A Ga atom (neighbours O at 1.84, 1.84, 1.86 and 1.87 Å; nearest metal Zn at 3.17 Å) in a-InGaZnO₄ obtained at a quenching rate of 3 K ps⁻¹ (pristine structure from quench run 3) was studied in HSE06 ΔSCF on r2SCAN geometries (remark: not checked against measurements; a learned potential made the glass), where its gallium 2p core-level binding energy minus its mean value in the film without defects equals -0.28 eV. A surface O atom (bonded to 2 Si, and to Hf of the adsorbate; 1.4 Å below the adsorbate-free surface's top heavy atom; one of 2 alike) beside intact adsorbed HfF4 on amorphous SiO2 with 4.1 Si-CH3 per nm² (coverage 0.69 per nm²) was studied in r2SCAN on r2SCAN+rVV10 geometries (remark: one small patch, and a learned potential made the glass), where its ground-state Bader charge of O equals -1.61 e, its final-state Bader charge of O, including the core-hole charge equals -0.93 e and its peak-to-peak variation of the initial-state oxygen 1s shift among like atoms equals 0.18 eV. gaseous Ir(hfac)(C2H4)2 (name: bis(ethylene)(hexafluoroacetylacetonato)iridium) was studied in ωB97M-V//ωB97X-D3(BJ), where its Ir 5d weight in the hole orbital created by vertical ionization equals 84 %, its Ir 6s weight in the hole orbital created by vertical ionization equals 7 % and its rms radius of the orbital vacated by ionization without geometry relaxation equals 1.3 angstrom. Within r2SCAN, Si [Fd-3m] (in biaxial tension in (111), equal strains in the plane, free along its normal) is found to have an in-plane normal stress along [11̄0] at maximum stress (tension positive) of 18.7 GPa, a tension-positive in-plane direct stress at right angles to [11̄0] at the highest stress reached of 18.7 GPa, a minimum Si–Si distance at maximum stress among atoms that are neighbors in the unstrained crystal of 2.36 angstrom and a maximum Si-Si distance at maximum stress among pairs that are neighbors at zero strain of 2.70 angstrom.